- zinc oxide ZnO, complex formed by a S atom occupying an O lattice site and the Zn vacancy, charge 0, Cs symmetry, atom: the defect's S, with 1 O and 2 Zn as neighbours: r2SCAN meta-GGA on-site IFC along the stiffest principal axis (rest of the lattice fixed) 15.9 eV/Å², intermediate principal value of the onsite force-constant tensor Φii (all other atoms clamped) 9.76 eV/Å², on-site IFC (softest axis, other atoms fixed) 9.32 eV/Å²
- monoclinic Ga2O3, complex formed by a Ca atom occupying a Ga lattice site and a Sn atom occupying a Ga lattice site, S = 1/2 center of charge +1 and roughly C1 symmetry, on one Ga site coordinated by 6 O at 2.00 Å on average and another by 6 O at 2.00 Å on average: r2SCAN on HSE06 geometries spin population summed over all Ca atoms 0.00 electrons, spin population summed over all Ga atoms -0.02 electrons, spin population summed over all O atoms 1.02 electrons, spin population summed over all Sn atoms 0.00 electrons
- Y,Cl-codoped t-ZrO2 (P42/nmc) with 3.12% Y on the cation sublattice and 1.56% Cl on the anion sublattice, fully relaxed, single Zr31YO63Cl SQS: HSE06 on r2SCAN+rVV10 geometries (remark: not checked against measurements) theoretical bandgap energy (counting any defect levels) 5.57 eV
- (101) surface of α-cristobalite SiO2 with 4.9 Q³ silanols/nm², band of the O-H stretch of hydrogen-bonded OH bonded to Hf and Si (one mode per cell) at the reacting site after the step O-Hf(C5H5)(OH)2* + H2O → O-Hf(OH)3* + CpH (earlier: HfCp(NMe2)3 binds at O-H and loses NMe2 as HNMe2, then H2O replaces the grafted group's NMe2 with OH, releasing HNMe2 (twice)), in-plane cell area of 1.6 nm²: rev-vdW-DF2 (remark: not checked against measurements; the product may have lower forms) IR intensity per cell from the dynamic dipole normal to the surface 160 km/mol
- gallium nitride GaN (No. 186), H substituting for N at an a-type threading edge dislocation (TED), Burgers vector 1/3⟨11-20⟩, line along [0001], glide plane (1-100), core structure: 8 ring, one defect per 10.4 Å of line: r2SCAN meta-GGA d_min(H–X) in bulk, X = any neighboring atom, charge state +2 2.09 Å, net charge on the hydrogen atom from Löwdin population analysis, for the bulk defect with total charge +2 -0.15 e
- amorphous InZnO_x (In/Zn = 5/1), O atom (bonded to 4 In at 2.15 to 2.22 Å), quenched sample no. 5, free of defects: LAK on r2SCAN geometries (remark: such values missed their lab check; a learned potential made the glass) ¹⁷O quadrupolar coupling constant C_Q -2.59 MHz
- dmap adsorbed on Al/Ni-terminated NiAl(110) precovered with 2.4 dmap per nm², 1.64 nm² cell, dmap: 1-dimethylamino-2-propoxide: RPBE//rev-vdW-DF2 (remark: the same calculation in rev-vdW-DF2 missed its lab check on clean surfaces; the layer rearranges into a higher form than its reference, and a lower one may exist; the layer has a lower arrangement that the search missed; the clean surface's cell may differ in width) adsorption energy relative to that on the clean surface (positive = destabilized) 0.80 eV
- substitutional Ta on the Ni site in amorphous Ni50Ta50, sample mean, one value per site: r2SCAN meta-GGA (remark: not checked against measurements; a learned potential made the glass; only 2 sites gave a value; sites were chosen for an easy hop of the host's atom) binding energy to a neighboring Ni vacancy (positive = attractive) 0.21 eV
- clean GaN(10-10), with one Mg atom in the nearest like top site that isn't bonded to the site, reaction NH3(g) → NH2* + H* (dissociative adsorption; NH2 goes to the Ga atom and H to the N atom) at two bonded surface atoms (bare Ga and bare N), 1.32 nm² cell: RPBE//r2SCAN+rVV10 (remark: r2SCAN+rVV10 missed its lab check on barriers; the adsorbed state is at another site) surface reaction barrier from the adsorbed reactant, E_act 0.87 eV
- zirconium oxide ZrO2 (No. 14), baddeleyite cell with a < b < c and β = 99°, tensile strain along [010] under uniaxial-stress conditions: r2SCAN meta-GGA (remark: this method missed its lab check; the functionals may not fail in the same way) ideal tensile strength (first maximum of the true stress) 25.4 GPa, theoretical strength as a fraction of the modulus of elasticity E 0.111
- titanium silicide TiSi2 (No. 70), unsupported (111) film with a thickness of 1.24 nm, made, a the shortest and c the longest lattice parameter, 20-atomic-layer film, Si-terminated top and bottom by a cut 0.28 Å above the next Si layer, F coverage of 4.4 atoms/nm² as an ordered layer on the top face: r2SCAN meta-GGA geometry-optimised interlayer separation (layers 1 and 2 from the top) 0.398 Å, geometry-optimised interlayer separation (layers 2 and 3 from the top) 0.686 Å, geometry-optimised interlayer separation (layers 3 and 4 from the top) 0.373 Å
- SiH3CH3 adsorbed on Si-terminated tetragonal MoSi2(112) precovered with 19.4 Mo per nm², 1.24 nm² cell: r2SCAN+rVV10//rev-vdW-DF2 (remark: the same calculation in rev-vdW-DF2 missed its lab check on clean surfaces; an adsorbed state may be short-lived; it may split as it lands; it binds differently on the clean surface) adsorption energy relative to that on the clean surface (positive = destabilized) -2.08 eV
- monoclinic HfO2, complex formed by a Ti atom occupying a Hf lattice site and a Zr atom occupying a Hf lattice site, charge +1, spin 1/2, about C1 symmetry, nucleus: O with 1 Ti at 2.06 Å, 1 Zr at 2.24 Å and 1 Hf at 2.27 Å, with the most spin: HSE06 hybrid DFT ¹⁷O A-tensor eigenvalue of smallest magnitude 72.7 MHz, ¹⁷O HFC principal value Aii (second largest in magnitude) 74.5 MHz, ¹⁷O principal hyperfine coupling constant (largest in magnitude) -292 MHz, A_iso^core(¹⁷O) 105 MHz
- gaseous ReO2Cl3, name: trichlorodioxorhenium: binary-encounter-Bethe (BEB) theory on G0W0 levels//ωB97X-D3(BJ) (remark: not checked against measurements) σ_ion (total, electron impact, 12 eV) 0.0934 Å², σ_ion (total, electron impact, 15 eV) 1.79 Å², σ_ion (total, electron impact, 20 eV) 5.65 Å², σ_ion (total, electron impact, 30 eV) 11.1 Å², σ_ion (total, electron impact, 50 eV) 15.9 Å², σ_ion (total, electron impact, 70 eV) 17.0 Å²
- amorphous InGaZnO4 quenched at 3 K/ps, O atom (bonded to 1 In, 1 Ga and 1 Zn; 3.00 Å from the defect) at an O vacancy with one H 3.4 Å away (charge -1; as H on metal; the missing O was bonded to 2 Ga and 2 Zn; the metals nearest to the vacant site are Zn at 1.3 Å, Zn at 1.6 Å, Ga at 2.3 Å, In at 2.8 Å and Ga at 3.2 Å): r2SCAN meta-GGA (remark: not checked against measurements; a learned potential made the glass; it may ionize in a larger cell; metals trap two of the electrons, and in HSE06 such forms are almost never as stable as charge +1; without the cell's charged background, about 0.2 eV higher per unit of positive charge; with the core hole its sign may differ) O 1s binding energy shift without final-state effects, relative to the O average in the defect-free film -0.59 eV, initial-state chemical shift of the O 1s XPS binding energy from the same atom's defect-free value -0.29 eV
- m-HfO2(010) clad between W(110) electrode layers, W atom (bonded to 1 O at 2.31 Å and 10 W at 2.58 to 3.25 Å; bonded to the added O; 2.2 Å into the electrode from the electrode's outer plane) at interstitial O (2.5 Å into the electrode from the electrode's outer plane) in a stack: r2SCAN ΔSCF (remark: atoms' shifts narrowly missed their lab check; one small model of the interface) W 4f7/2 CEBE (zero at EF, scale calibrated to one measured line) 31.34 eV, W 4f XPS peak shift on the binding-energy scale, measured from the mean position inside the defect-free electrode 0.32 eV
- amorphous In-Ga oxide (In:Ga = 1:5), O atom (bonded to 1 In and 2 Ga; 3.00 Å from the defect) at interstitial H (charge -1; as a hydroxyl; nearest metals Ga at 2.4 Å, In at 2.6 Å, Ga at 2.7 Å, Ga at 2.9 Å and Ga at 2.9 Å): HSE06 on r2SCAN geometries (remark: such values missed their lab check; a learned potential made the glass; metals trap two of the electrons, and in HSE06 such forms are almost never as stable as charge +1) ¹⁷O quadrupolar coupling constant C_Q 4.76 MHz
- one argon atom introduced into the amorphous Ta2N structure, mean over sampled cells, zero-point vibrations neglected: RPBE on rescaled r2SCAN geometries (remark: not checked against measurements; the glass itself settled at a site, which makes this unsure; the chain of hops may not join up in DFT; a most stable site has a host atom moved to another place, and a lower one may have been missed; leaves out a cell with no converged saddle; for H in metallic glasses such barriers are mostly above the measured ones; a learned potential made the glass) diffusion activation energy ED 5.04 eV
- cubic Y2O3 (Ia-3), Fe on Y's site, charge +2, spin 3/2, on the Y site with 6 O at a mean 2.28 Å, about S6 symmetry, nucleus: Y with 6 O at 2.21 to 2.42 Å, 3.47 Å from the atom with the most spin, mean of 6 alike: HSE06 hybrid DFT spin density integrated over the atom's Voronoi cell 0.004 electrons, s-orbital spin population in the atom's PAW sphere 0.001 electrons, site-projected net spin of p character (PAW sphere) 0.004 electrons, Nd↑ − Nd↓ in the atom's PAW sphere 0.003 electrons
- gaseous GeMe2I, name: iododimethylgermanium: binary-encounter-Bethe (BEB) theory on G0W0 levels//ωB97X-D3(BJ) (remark: not checked against measurements) σ_ion (total, electron impact, 50 eV) 16.0 Å², σ_ion (total, electron impact, 70 eV) 16.0 Å², σ_ion (total, electron impact, 100 eV) 14.8 Å², σ_ion (total, electron impact, 200 eV) 11.0 Å², σ_ion (total, electron impact, 500 eV) 6.09 Å², σ_ion (total, electron impact, 1000 eV) 3.61 Å²
- (11-20) surface of hexagonal (P-3m1) La2O3, water chemical potential of -1.0 eV referenced to the isolated H2O molecule at 0 K, most stable termination found: r2SCAN+rVV10 (remark: not checked against measurements) surface concentration of water 4.8 H2O per nm²
- bare tetragonal SrTiO3(001), TiO2-ended, ordered monolayer of the amine C8H19N (R-NH2 → RNH2*, R = octyl): optB88-vdW on rev-vdW-DF2 geometries (remark: not checked against measurements; a small difference, which magnifies errors) grafting energy per additional molecule between grafting densities of 3.30 and 4.95 nm⁻² (negative = favourable) -1.7 eV
- reaction Ni(iPr-amd)2(g) + 2 SiH4(g) → NiSi2(s) + 2 CH3CH(CH3)NCHCH3(g) + 2 CH3CN(g) + C2H2(g) + 6 H2(g), iPr-amd: N,N'-diisopropylacetamidinate: RPBE//rev-vdW-DF2 (remark: this method missed its lab check, putting depositions too far uphill) ZPE-uncorrected reaction energy (electronic energies only) 2.49 eV, Gibbs reaction energy at 200 °C, all gases at 1 bar each -4.01 eV, Gibbs reaction energy at 300 °C, all gases at 1 bar each -5.17 eV, Gibbs reaction energy at 400 °C, all gases at 1 bar each -6.33 eV
- ordered InAs0.25P0.75 (No. 215), Li in an interstitial position, ordered compound, μi set to the pure elements: rev-vdW-DF2 with HSE06 band edges (remark: a lower state may be missing; not checked against measurements) formation energy ΔEf with the Fermi level at the center of the bandgap -0.89 eV, equilibrium charge state for a mid-gap Fermi level 1 e